Calculated properties

DFT (PBEsol) gives AlInGa2S6 (R3) (under biaxial strain of +2.4% in the (0001) plane, other dimensions fixed) a hole eff. mass (directional harmonic avg.) of 0.649 m_e and an average in-plane stress (σ_xx + σ_yy)/2 (tensile > 0) of 5.033 GPa. DFT-LDA predicts that SnGe3O8 (C2/m) (fixed SnSi3O8 cell) (remark: doubtful) has a hole eff. mass (directional harmonic avg.) of 1.681 m_e.